DFT results

When a (10-10) film of Cu₂ScMg (~11 Å thick, indexed on the ordered crystal's axes) is calculated with DFT (PBEsol), the density of states within about 0.2 eV of the Fermi level is 0.754 states/eV per atom.

When orthorhombic Ni₅Mn (Cmmm, #65) is calculated with DFT (PBEsol), the density of states within about 0.2 eV of the Fermi level is 1.166 states/eV per atom, the spin polarisation near the Fermi level is -19.10 % and the largest spin moment on one atom is 3.047 μB.